Relaxed structures from a DFT study of interstitial H near the interface of orthorhombic Hf0.5Zr0.5O2(100) on amorphous Al2O3

They can include metastable forms and reference structures, such as a clean host or a free molecule. Learned potentials proposed many of the starting structures, and made any amorphous part.

A periodic cell (Al54HHf25O181Zr25, net moment 1 μB), relaxed in r2SCAN:
286
Lattice="11.3069 0 0 0.0483 11.343 0 0 0 24.4208" pbc="T T T"
O 7.105 3.966 0.029
O 6.192 1.601 0.075
O 3.607 8.191 0.098
O 7.51 8.707 0.117
O 4.484 10.784 0.088
O 1.378 3.415 0.152
O 4.687 4.487 0.212
O 8.614 6.129 0.162
O 10.068 10.093 0.372
O 8.983 2.187 0.498
O 11.121 6.463 0.503
O 1.809 10.996 0.515
Zr 6.422 11.105 0.935
Zr 4.13 6.397 1.042
Zr 1.904 1.657 1.129
Zr 8.854 4.26 1.146
Zr 11.081 8.333 1.217
Hf 5.534 3.046 1.447
Hf 1.063 5.073 1.401
Hf 3.252 9.743 1.448
Hf 9.869 0.627 1.544
Hf 7.536 7.222 1.505
O 3.78 1.828 1.791
O 1.54 8.605 2.038
O 8.165 10.955 1.962
O 10.64 4.05 2.069
O 5.917 6.172 2.228
O 9.434 7.93 2.418
O 0.409 1.143 2.493
O 2.78 5.643 2.51
O 5.088 10.22 2.468
O 7.298 3.421 2.557
O 6.061 1.224 2.689
O 3.867 8.003 2.703
O 1.617 3.397 2.766
O 8.356 5.681 2.804
O 10.572 10.279 2.845
O 0.356 6.413 3.085
O 7.09 8.548 3.105
O 2.643 10.933 3.118
O 9.385 1.767 3.216
O 4.864 3.94 3.206
Zr 4.35 0.643 3.723
Zr 2.093 7.456 3.743
Zr 8.803 9.676 3.706
Zr 11.135 2.897 3.783
Zr 6.574 5.133 3.865
Hf 7.547 1.85 4.076
Hf 3.057 4.069 4.093
Hf 9.877 6.379 4.071
Hf 5.324 8.668 4.081
Hf 0.799 10.908 4.093
O 3.154 2.022 4.606
O 0.909 8.862 4.617
O 7.707 11.128 4.618
O 9.981 4.352 4.658
O 5.418 6.625 4.702
O 0.143 1.285 5.133
O 2.382 5.833 5.101
O 9.209 8.107 5.101
O 4.692 10.396 5.136
O 6.931 3.539 5.196
O 3.502 8.164 5.317
O 5.789 1.318 5.356
O 1.296 3.561 5.399
O 8.05 5.85 5.407
O 10.357 10.382 5.416
O 8.841 2.026 5.833
O 4.338 4.299 5.821
O 11.114 6.563 5.813
O 6.627 8.848 5.796
O 2.084 11.073 5.829
Zr 4.076 6.382 6.296
Zr 1.942 1.79 6.412
Zr 8.738 4.088 6.416
Zr 11.024 8.646 6.399
Zr 6.508 10.915 6.398
Hf 9.978 0.608 6.73
Hf 0.925 5.132 6.737
Hf 7.82 7.469 6.703
Hf 5.481 2.876 6.753
Hf 3.264 9.71 6.752
O 3.792 1.713 7.286
O 10.57 3.982 7.311
O 6.016 6.274 7.265
O 1.565 8.557 7.27
O 8.332 10.797 7.301
O 2.723 5.622 7.707
O 0.463 1.087 7.752
O 7.27 3.403 7.789
O 9.549 7.936 7.769
O 5.069 10.188 7.835
O 6.173 1.147 8.021
O 8.42 5.679 8.011
O 3.953 7.919 7.952
O 10.675 10.183 8.025
O 1.61 3.37 8.056
H 5.602 6.677 8.069
O 7.156 8.491 8.437
O 9.407 1.746 8.489
O 4.914 3.964 8.505
O 0.381 6.279 8.462
O 2.691 10.795 8.497
Zr 2.144 7.377 8.992
Zr 4.403 0.587 9.053
Zr 11.116 2.84 9.067
Zr 6.696 5.044 9.11
Zr 8.859 9.69 9.08
Hf 0.832 10.811 9.309
Hf 7.625 1.807 9.429
Hf 3.1 3.991 9.361
Hf 9.895 6.368 9.368
Hf 5.391 8.655 9.441
O 5.438 6.552 9.741
O 3.183 1.958 9.938
O 0.944 8.789 9.908
O 10.055 4.341 10.003
O 7.706 11.151 9.961
O 2.475 5.725 10.245
O 0.186 1.179 10.34
O 7.036 3.536 10.41
O 9.308 8.086 10.43
O 8.081 5.85 10.592
O 3.571 8.063 10.647
O 4.731 10.354 10.563
O 10.314 10.419 10.638
O 5.75 1.357 10.729
O 1.32 3.478 10.737
O 6.798 8.898 11.007
O 8.901 1.995 11.184
O 4.405 4.239 11.213
O 11.136 6.585 11.19
O 2.104 10.896 11.204
Zr 1.892 1.541 11.549
Zr 4.116 6.27 11.632
Zr 8.666 4.139 11.71
Zr 11.082 8.741 11.65
Zr 6.532 10.873 11.723
Hf 0.83 5.046 11.91
Hf 7.9 7.414 11.974
Hf 3.407 9.538 12.125
Hf 10.036 0.599 12.18
Hf 5.355 2.735 12.232
O 5.924 6.839 12.323
O 10.487 4.112 12.679
O 2.389 5.915 12.747
O 8.462 10.679 12.718
O 3.445 1.975 12.769
O 1.528 8.52 12.792
O 0.402 1.628 12.967
O 7.109 3.404 13.002
O 8.353 5.717 13.133
O 9.692 8.085 13.14
O 11.136 10.344 13.12
O 6.126 0.934 13.235
O 5.219 9.795 13.217
O 3.834 7.705 13.432
O 7.399 8.261 13.836
O 9.43 1.984 13.928
O 1.386 3.872 13.93
Al 5.641 7.808 13.892
O 2.879 10.452 13.903
Al 10.985 2.965 13.976
O 4.426 3.811 14.136
Al 2.128 7.164 14.056
Al 8.689 9.51 14.089
Al 2.912 2.899 14.195
Al 1.212 9.919 14.202
Al 7.922 2.733 14.395
O 0.328 6.368 14.465
Al 10.195 7.356 14.746
Al 7.696 5.749 14.771
O 5.944 6.091 14.786
Al 6.413 0.338 14.858
Al 4.23 9.957 15.01
Al 4.49 5.184 15.199
O 1.595 8.428 15.294
O 7.793 10.558 15.274
Al 0.978 4.965 15.413
O 2.773 5.83 15.365
O 10.047 9.055 15.41
O 6.991 1.825 15.524
O 8.096 4.149 15.45
O 5.275 8.522 15.498
O 2.369 2.095 15.56
O 10.817 3.871 15.607
O 0.779 10.982 15.64
O 8.938 6.611 15.752
O 5.074 11.33 15.816
Al 1.666 0.901 16.513
O 3.243 9.948 16.526
Al 11.022 9.97 16.595
Al 9.383 3.992 16.68
O 4.459 4.89 16.951
Al 6.122 8.151 17.005
Al 2.221 8.649 16.954
Al 8.217 10.308 16.971
Al 7.327 1.995 17.216
O 1.176 5.239 17.229
O 9.079 2.331 17.292
O 7.861 8.634 17.338
O 6.657 6.46 17.421
Al 2.936 5.672 17.471
O 9.821 10.907 17.453
Al 4.345 11.009 17.497
O 0.473 1.402 17.747
Al 8.565 6.892 17.678
O 7.302 0.298 17.762
O 3.105 7.393 17.772
O 0.729 9.182 17.818
O 2.792 0.64 17.865
Al 5.946 4.865 17.914
O 5.35 9.429 17.925
O 6.444 3.218 17.955
O 8.988 5.086 18.004
Al 10.118 1.205 18.212
O 10.338 7.162 18.259
Al 0.225 5.863 18.602
O 5.059 0.295 19.015
Al 1.642 1.102 19.174
O 3.113 5.358 19.295
Al 0.047 8.349 19.308
Al 6.895 0.109 19.475
O 1.221 7.012 19.492
Al 4.997 9.242 19.61
O 1.665 2.858 19.741
O 5.852 4.965 19.676
O 7.98 6.827 19.719
O 10.186 2.116 19.774
O 10.851 4.747 19.783
Al 3.062 7.255 19.758
O 3.217 9.221 19.835
O 4.991 7.501 19.866
O 8.76 0.176 20.034
Al 9.037 5.146 19.962
O 0.522 11.201 19.972
O 9.828 8.914 20.137
Al 3.046 3.893 20.236
O 4.44 2.844 20.307
O 8.116 3.707 20.315
Al 6.305 6.481 20.344
Al 4.435 1.092 20.445
O 6.799 1.635 20.369
Al 0.072 3.208 20.411
Al 6.265 3.387 20.439
O 6.421 10.018 20.359
O 2.753 0.565 20.517
Al 8.589 1.98 20.64
Al 2.05 10.257 20.744
Al 10.243 10.606 20.659
O 0.823 8.954 20.972
Al 8.901 7.712 21.143
O 9.308 6.004 21.57
O 3.037 7.182 21.795
O 2.507 4.305 21.928
O 4.999 0.31 21.964
O 7.741 8.721 22.046
O 0.201 2.765 22.119
O 6.414 6.274 22.08
Al 6.319 10.311 22.106
O 6.204 3.536 22.26
O 8.722 2.074 22.408
O 0.46 6.364 22.432
Al 0.269 8.123 22.407
O 2.779 10.111 22.415
O 10.291 10.585 22.409
Al 2.121 5.913 22.632
O 5.292 8.909 22.556
Al 3.587 8.566 22.793
Al 1.782 2.99 22.906
O 9.865 8 22.905
Al 3.637 0.153 23.104
Al 6.584 7.795 23.117
Al 10.052 6.011 23.292
O 2.727 1.614 23.383
Al 7.254 2.506 23.36
Al 10.172 2.478 23.424
Al 6.039 4.991 23.394
Al 8.842 9.598 23.405
O 7.433 10.889 23.38
O 10.029 4.235 23.774
O 0.811 8.951 23.826
Al 0.245 10.692 23.815
O 11.142 1.108 24.23
O 5.913 6.695 24.336
O 2.408 5.845 24.362

A periodic cell (Al54HHf25O181Zr25, charge -1), relaxed in r2SCAN:
286
Lattice="11.3069 0 0 0.0483 11.343 0 0 0 24.4208" pbc="T T T"
O 6.186 1.613 0.092
O 7.108 3.977 0.062
O 8.631 6.107 0.131
O 3.618 8.194 0.119
O 7.542 8.677 0.074
O 4.482 10.775 0.091
O 1.394 3.413 0.166
O 4.689 4.49 0.22
O 10.086 10.079 0.39
O 8.947 2.175 0.465
O 11.137 6.449 0.495
O 1.815 10.997 0.519
Zr 6.41 11.131 0.96
Zr 8.881 4.256 1.143
Zr 4.15 6.403 1.062
Zr 1.908 1.657 1.153
Zr 11.097 8.309 1.24
Hf 1.093 5.078 1.423
Hf 5.541 3.064 1.47
Hf 7.558 7.216 1.477
Hf 3.248 9.752 1.475
Hf 9.859 0.606 1.572
O 3.789 1.833 1.804
O 8.146 10.965 1.944
O 10.665 4.062 2.069
O 1.549 8.63 2.074
O 5.93 6.169 2.232
O 9.419 7.933 2.352
O 0.413 1.135 2.497
O 2.812 5.65 2.53
O 5.078 10.253 2.482
O 7.316 3.44 2.562
O 6.067 1.251 2.711
O 3.889 8.014 2.733
O 1.64 3.408 2.784
O 8.385 5.682 2.775
O 10.506 10.308 2.916
O 7.053 8.576 2.996
O 0.395 6.436 3.063
O 2.642 10.957 3.129
O 9.396 1.817 3.189
O 4.89 3.958 3.232
Zr 4.353 0.661 3.734
Zr 11.155 2.897 3.788
Zr 2.126 7.457 3.803
Zr 8.709 9.63 3.772
Zr 6.631 5.149 3.863
Hf 7.577 1.907 4.087
Hf 3.087 4.104 4.134
Hf 9.916 6.358 4.059
Hf 5.344 8.684 4.096
Hf 0.779 10.883 4.111
O 3.165 2.032 4.62
O 0.955 8.872 4.65
O 7.785 11.256 4.609
O 10 4.327 4.665
O 5.58 6.687 4.746
O 9.374 8.088 4.971
O 0.149 1.284 5.134
O 2.454 5.851 5.146
O 4.742 10.395 5.141
O 6.95 3.58 5.222
O 3.544 8.161 5.348
O 5.802 1.353 5.373
O 1.316 3.565 5.412
O 8.138 5.872 5.374
O 7 9.047 5.533
O 10.38 10.378 5.487
O 8.863 2.063 5.846
O 4.33 4.286 5.849
O 11.172 6.529 5.797
O 2.111 11.09 5.836
Zr 1.96 1.785 6.409
Zr 8.75 4.129 6.444
Zr 10.951 8.595 6.411
Zr 6.537 10.962 6.36
Zr 4.269 6.429 6.454
Hf 9.978 0.629 6.73
Hf 0.997 5.143 6.737
Hf 7.438 7.372 6.689
H 5.558 7.899 6.728
Hf 5.506 2.92 6.773
Hf 3.239 9.686 6.756
O 6.099 5.837 7.218
O 3.794 1.703 7.287
O 10.593 3.988 7.32
O 1.508 8.579 7.296
O 8.317 10.866 7.334
O 0.461 1.095 7.748
O 9.434 7.936 7.718
O 7.307 3.35 7.827
O 2.758 5.647 7.754
O 5.062 10.185 7.785
O 6.15 1.138 8.036
O 8.423 5.649 8.026
O 1.618 3.375 8.064
O 3.797 7.973 8.084
O 10.64 10.178 8.057
O 0.349 6.292 8.449
O 9.424 1.744 8.522
O 7.126 8.479 8.456
O 2.684 10.804 8.511
O 4.898 3.863 8.568
Zr 4.392 0.58 9.034
Zr 2.07 7.373 9.045
Zr 8.84 9.682 9.048
Zr 11.108 2.861 9.068
Zr 6.618 5.088 9.08
Hf 9.842 6.393 9.323
Hf 0.814 10.82 9.3
Hf 7.612 1.825 9.422
Hf 3.085 3.998 9.382
Hf 5.345 8.582 9.399
O 5.353 6.525 9.797
O 3.177 1.948 9.94
O 0.925 8.82 9.936
O 10.059 4.362 10.008
O 7.705 11.144 9.973
O 0.189 1.179 10.334
O 2.414 5.715 10.281
O 6.991 3.532 10.43
O 9.287 8.1 10.417
O 4.725 10.321 10.519
O 8.053 5.864 10.58
O 10.294 10.426 10.643
O 5.73 1.322 10.714
O 1.304 3.466 10.739
O 3.514 8.048 10.707
O 6.758 8.869 11.015
O 8.894 2.007 11.188
O 4.359 4.232 11.241
O 11.126 6.611 11.187
O 2.102 10.9 11.214
Zr 1.891 1.541 11.55
Zr 8.645 4.154 11.686
Zr 4.098 6.268 11.656
Zr 11.055 8.752 11.659
Zr 6.52 10.847 11.699
Hf 0.811 5.062 11.893
Hf 7.876 7.413 11.969
Hf 3.392 9.541 12.125
Hf 10.021 0.604 12.171
Hf 5.371 2.735 12.195
O 5.909 6.818 12.355
O 10.471 4.115 12.676
O 8.446 10.671 12.707
O 3.447 1.974 12.763
O 2.354 5.926 12.763
O 1.505 8.534 12.811
O 0.397 1.625 12.958
O 7.104 3.403 13.006
O 8.34 5.715 13.13
O 9.676 8.08 13.145
O 11.109 10.35 13.135
O 6.129 0.921 13.211
O 5.204 9.798 13.21
O 3.821 7.705 13.465
O 7.386 8.263 13.837
O 9.433 1.972 13.929
O 1.381 3.865 13.932
Al 5.632 7.796 13.907
O 2.868 10.45 13.913
Al 10.981 2.968 13.964
O 4.422 3.812 14.143
Al 2.111 7.168 14.069
Al 8.682 9.507 14.081
Al 2.913 2.898 14.19
Al 1.2 9.917 14.203
Al 7.927 2.727 14.386
O 0.314 6.369 14.489
Al 6.408 0.33 14.838
Al 7.691 5.734 14.77
O 5.941 6.085 14.813
Al 10.179 7.351 14.753
Al 4.223 9.953 15.008
Al 4.482 5.177 15.21
O 1.583 8.43 15.309
O 7.79 10.552 15.267
O 8.105 4.137 15.447
Al 0.975 4.957 15.415
O 2.765 5.825 15.379
O 10.039 9.049 15.416
O 6.997 1.81 15.508
O 5.279 8.527 15.507
O 2.37 2.089 15.555
O 10.817 3.86 15.609
O 0.774 10.98 15.644
O 8.921 6.607 15.755
O 5.073 11.327 15.808
Al 1.658 0.903 16.513
O 3.248 9.942 16.532
Al 11.022 9.961 16.596
Al 9.385 3.977 16.683
O 4.45 4.887 16.964
Al 6.12 8.149 17.014
Al 2.222 8.649 16.962
Al 8.219 10.301 16.963
Al 7.329 1.984 17.2
O 1.173 5.229 17.237
O 9.08 2.317 17.299
O 7.858 8.63 17.342
O 6.65 6.458 17.442
Al 2.929 5.669 17.478
O 9.82 10.897 17.451
Al 4.347 11.011 17.495
Al 8.562 6.885 17.685
O 7.3 0.289 17.753
O 0.468 1.394 17.754
O 3.103 7.389 17.78
O 0.731 9.184 17.826
O 2.79 0.638 17.86
O 6.448 3.22 17.911
Al 5.942 4.857 17.92
O 5.35 9.43 17.935
O 9.001 5.08 18.004
Al 10.112 1.188 18.229
O 10.34 7.161 18.259
Al 0.222 5.86 18.604
O 5.062 0.318 19.004
Al 1.644 1.097 19.175
O 3.115 5.356 19.306
Al 0.049 8.348 19.312
Al 6.893 0.114 19.466
O 1.221 7.009 19.494
Al 5.001 9.23 19.621
O 1.677 2.855 19.743
O 5.859 4.946 19.685
O 7.99 6.818 19.718
O 10.196 2.122 19.779
O 10.86 4.743 19.789
Al 3.063 7.25 19.77
O 3.222 9.213 19.841
O 4.998 7.49 19.869
O 8.776 0.181 20.009
Al 9.046 5.142 19.965
O 0.525 11.2 19.979
O 9.832 8.917 20.133
Al 3.053 3.892 20.249
O 4.449 2.844 20.338
O 8.12 3.707 20.316
Al 6.315 6.47 20.342
O 6.808 1.636 20.363
Al 0.086 3.205 20.419
O 6.415 10.031 20.359
O 2.759 0.557 20.511
Al 4.44 1.089 20.451
Al 6.276 3.385 20.487
Al 8.597 1.982 20.636
Al 10.247 10.604 20.667
Al 2.056 10.253 20.752
O 0.826 8.951 20.975
Al 8.916 7.71 21.149
O 9.321 5.998 21.567
O 3.043 7.185 21.807
O 2.515 4.305 21.939
O 4.999 0.305 21.968
O 7.741 8.722 22.022
O 0.222 2.752 22.123
O 6.423 6.26 22.077
Al 6.324 10.31 22.114
O 6.244 3.521 22.295
O 8.743 2.062 22.397
O 0.473 6.358 22.43
Al 0.28 8.118 22.414
O 2.784 10.108 22.418
O 10.294 10.587 22.418
Al 2.133 5.913 22.648
O 5.297 8.901 22.552
Al 3.594 8.566 22.815
Al 1.794 2.989 22.922
O 9.872 8.001 22.883
Al 3.641 0.15 23.115
Al 6.596 7.787 23.104
Al 10.067 5.996 23.291
O 2.736 1.611 23.388
Al 7.316 2.495 23.425
Al 10.185 2.458 23.421
Al 6.052 4.983 23.41
Al 8.847 9.594 23.413
O 7.435 10.887 23.386
O 10.045 4.215 23.764
O 0.82 8.943 23.833
Al 0.249 10.685 23.836
O 11.137 1.103 24.25
O 5.92 6.692 24.329
O 2.423 5.85 24.375

A periodic cell (Al54HHf25O181Zr25, charge -1), relaxed in r2SCAN:
286
Lattice="11.3069 0 0 0.0483 11.343 0 0 0 24.4208" pbc="T T T"
O 7.108 3.974 0.046
O 6.2 1.599 0.095
O 3.612 8.191 0.11
O 7.51 8.707 0.108
O 4.487 10.777 0.086
O 1.388 3.415 0.155
O 4.689 4.487 0.219
O 8.617 6.131 0.15
O 10.072 10.088 0.371
O 8.959 2.18 0.469
O 11.127 6.458 0.499
O 1.815 10.997 0.506
Zr 6.417 11.107 0.95
Zr 1.917 1.66 1.138
Zr 8.862 4.267 1.149
Zr 4.143 6.398 1.058
Zr 11.102 8.326 1.23
Hf 1.079 5.078 1.412
Hf 9.873 0.629 1.54
Hf 5.542 3.056 1.465
Hf 7.551 7.232 1.506
Hf 3.25 9.743 1.463
O 3.795 1.83 1.786
O 10.656 4.042 2.049
O 8.167 10.956 1.97
O 1.547 8.619 2.063
O 5.938 6.175 2.214
O 9.438 7.94 2.396
O 0.412 1.15 2.478
O 2.796 5.651 2.518
O 5.091 10.222 2.464
O 7.319 3.418 2.556
O 6.069 1.224 2.716
O 3.856 8.012 2.728
O 1.636 3.406 2.775
O 8.378 5.686 2.784
O 10.583 10.283 2.841
O 0.378 6.429 3.07
O 7.098 8.55 3.114
O 2.644 10.963 3.108
O 9.392 1.771 3.193
O 4.88 3.956 3.206
Zr 4.358 0.643 3.739
Zr 8.821 9.674 3.706
Zr 11.148 2.91 3.782
Zr 2.11 7.449 3.803
Zr 6.6 5.153 3.877
Hf 7.568 1.863 4.085
Hf 3.079 4.108 4.114
Hf 9.897 6.375 4.07
Hf 5.322 8.663 4.098
Hf 0.807 10.915 4.098
O 3.199 2.039 4.617
O 10.015 4.369 4.638
O 0.925 8.884 4.642
O 5.409 6.612 4.665
O 7.743 11.112 4.668
O 0.173 1.304 5.109
O 2.418 5.842 5.116
O 9.253 8.098 5.06
O 4.677 10.41 5.125
O 6.931 3.545 5.166
O 5.836 1.288 5.399
O 1.32 3.572 5.396
O 8.104 5.874 5.381
O 3.545 8.144 5.386
O 10.335 10.433 5.419
O 8.908 2.1 5.769
O 4.343 4.3 5.837
O 11.152 6.584 5.801
O 6.544 8.829 5.811
O 2.086 11.084 5.829
Zr 1.958 1.806 6.402
Zr 8.757 4.129 6.423
Zr 4.256 6.38 6.422
Zr 10.966 8.671 6.4
Zr 6.542 10.884 6.415
Hf 9.992 0.701 6.726
Hf 5.482 2.87 6.747
Hf 0.981 5.172 6.725
Hf 7.837 7.499 6.753
Hf 3.255 9.703 6.758
H 8.528 9.317 6.947
O 6.094 6.282 7.248
O 3.762 1.706 7.292
O 10.612 4.018 7.283
O 1.511 8.585 7.292
O 8.23 11.337 7.506
O 0.475 1.119 7.732
O 7.262 3.391 7.707
O 2.76 5.672 7.709
O 5.072 10.192 7.822
O 9.707 7.784 7.879
O 1.656 3.398 8.041
O 8.457 5.654 8.007
O 3.889 7.966 8.017
O 10.613 10.232 7.976
O 6.043 1.208 8.087
O 9.479 1.914 8.491
O 4.904 3.989 8.478
O 0.431 6.196 8.513
O 7.162 8.427 8.532
O 2.674 10.789 8.51
Zr 8.813 9.665 8.934
Zr 6.639 5.145 9.002
Zr 2.112 7.373 9.018
Zr 4.369 0.572 9.08
Zr 11.169 2.917 9.059
Hf 7.658 1.753 9.331
Hf 0.796 10.816 9.289
Hf 3.122 4.014 9.371
Hf 9.906 6.384 9.401
Hf 5.356 8.554 9.443
O 5.361 6.511 9.843
O 0.915 8.806 9.907
O 3.194 1.976 9.954
O 10.11 4.363 10.05
O 7.705 11.101 9.994
O 0.214 1.206 10.289
O 7.081 3.528 10.272
O 2.472 5.725 10.257
O 9.27 8.137 10.448
O 4.715 10.32 10.541
O 8.06 5.869 10.558
O 10.331 10.453 10.614
O 5.729 1.318 10.742
O 1.33 3.486 10.745
O 3.522 8.049 10.688
O 6.709 8.853 11.068
O 8.875 1.965 11.167
O 4.385 4.207 11.229
O 11.131 6.625 11.206
O 2.094 10.902 11.2
Zr 1.868 1.542 11.542
Zr 8.61 4.121 11.636
Zr 11.039 8.771 11.644
Zr 4.105 6.248 11.659
Zr 6.522 10.841 11.708
Hf 0.777 5.044 11.906
Hf 7.876 7.405 11.97
Hf 3.383 9.532 12.128
Hf 9.996 0.592 12.162
Hf 5.319 2.689 12.218
O 5.904 6.799 12.372
O 10.441 4.105 12.676
O 8.446 10.652 12.714
O 3.415 1.948 12.786
O 2.338 5.907 12.751
O 1.499 8.531 12.8
O 0.372 1.622 12.943
O 7.077 3.374 12.959
O 8.319 5.692 13.106
O 9.674 8.073 13.15
O 11.099 10.343 13.134
O 6.115 0.898 13.231
O 5.188 9.781 13.233
O 3.807 7.691 13.458
O 9.406 1.961 13.923
O 1.356 3.853 13.927
Al 5.621 7.793 13.906
O 7.384 8.241 13.854
O 2.854 10.448 13.912
Al 10.948 2.958 13.958
O 4.4 3.799 14.144
Al 2.097 7.156 14.052
Al 8.676 9.491 14.088
Al 2.886 2.893 14.198
Al 1.189 9.907 14.196
Al 7.895 2.721 14.361
O 0.305 6.356 14.48
Al 7.679 5.735 14.746
O 5.928 6.075 14.819
Al 10.176 7.343 14.75
Al 6.401 0.317 14.854
Al 4.215 9.945 15.003
Al 4.471 5.167 15.208
O 1.568 8.418 15.3
O 7.784 10.544 15.273
O 8.078 4.132 15.424
Al 0.958 4.946 15.411
O 2.751 5.811 15.376
O 10.028 9.039 15.425
O 6.979 1.81 15.506
O 5.261 8.513 15.51
O 2.352 2.098 15.573
O 10.795 3.855 15.603
O 0.764 10.972 15.642
O 8.915 6.59 15.748
O 5.062 11.317 15.818
Al 1.651 0.892 16.512
O 3.234 9.934 16.527
Al 11.012 9.957 16.596
Al 9.357 3.982 16.664
O 4.439 4.878 16.962
Al 6.11 8.141 17.011
Al 2.208 8.638 16.952
Al 8.211 10.295 16.968
Al 7.315 1.983 17.196
O 1.157 5.221 17.233
O 9.065 2.321 17.287
O 7.849 8.623 17.341
O 6.639 6.454 17.444
Al 2.915 5.66 17.467
O 9.812 10.896 17.454
Al 4.334 10.996 17.496
O 0.462 1.392 17.749
Al 8.55 6.878 17.674
O 7.293 0.287 17.755
O 3.088 7.381 17.775
O 0.72 9.174 17.823
O 2.779 0.625 17.863
O 6.436 3.213 17.921
Al 5.931 4.853 17.917
O 5.34 9.421 17.934
O 8.977 5.074 17.998
Al 10.105 1.199 18.207
O 10.325 7.153 18.258
Al 0.209 5.853 18.599
O 5.051 0.301 19.008
Al 1.634 1.091 19.173
O 3.101 5.35 19.298
Al 0.037 8.339 19.309
Al 6.883 0.106 19.468
O 1.207 7 19.492
Al 4.991 9.226 19.619
O 1.663 2.85 19.74
O 5.845 4.945 19.683
O 7.976 6.815 19.721
O 10.18 2.109 19.771
O 10.841 4.737 19.782
Al 3.051 7.244 19.759
O 3.211 9.209 19.836
O 4.984 7.486 19.868
O 8.752 0.17 20.027
Al 9.03 5.14 19.962
O 0.517 11.194 19.976
O 9.821 8.91 20.133
Al 3.04 3.887 20.24
O 4.435 2.838 20.327
O 8.108 3.701 20.315
Al 6.301 6.466 20.341
Al 4.429 1.085 20.447
O 6.792 1.631 20.364
Al 0.068 3.199 20.408
O 6.409 10.018 20.359
O 2.748 0.554 20.512
Al 6.261 3.38 20.474
Al 8.582 1.974 20.634
Al 2.046 10.248 20.746
Al 10.235 10.601 20.657
O 0.818 8.945 20.97
Al 8.901 7.705 21.146
O 9.311 5.997 21.568
O 3.033 7.18 21.801
O 2.506 4.303 21.931
O 4.991 0.304 21.965
O 7.737 8.717 22.04
O 0.206 2.761 22.116
O 6.416 6.262 22.076
Al 6.315 10.31 22.11
O 6.222 3.52 22.286
O 8.731 2.066 22.397
O 0.462 6.358 22.432
Al 0.27 8.117 22.409
O 2.777 10.104 22.414
O 10.29 10.582 22.407
Al 2.123 5.909 22.641
O 5.289 8.902 22.55
Al 3.586 8.56 22.804
Al 1.783 2.987 22.91
O 9.864 7.998 22.892
Al 3.633 0.146 23.111
Al 6.584 7.789 23.112
Al 10.054 6.006 23.294
O 2.729 1.612 23.377
Al 7.294 2.497 23.405
Al 10.175 2.474 23.415
Al 6.043 4.986 23.405
Al 8.842 9.596 23.407
O 7.433 10.889 23.378
O 10.026 4.229 23.764
O 0.813 8.946 23.826
Al 0.246 10.689 23.818
O 11.139 1.108 24.225
O 5.909 6.694 24.325
O 2.417 5.847 24.368
